DFT results

compound & space group & functional & shear modulus [GPa] & Young's modulus [GPa] \\
\hline
PdAl2 & Fm-3m, cubic & r2SCAN & 38 & 103 \\
Hg5Se4S & P3m1 & r2SCAN+rVV10 & 12 & 34 \\